Within optB88-vdW//rev-vdW-DF2, the reaction Rh(hfac)(CO)2* → Rh(CO)2* + hfac* on Rh(111) precovered with 2.5 I per nm² (1.57 nm² cell, hfac: hexafluoroacetylacetonate) (remark: this method puts whole depositions too far uphill; a ligand is bound by another atom than usual) is found to have a reaction energy (each species adsorbed separately) of 0.04 eV.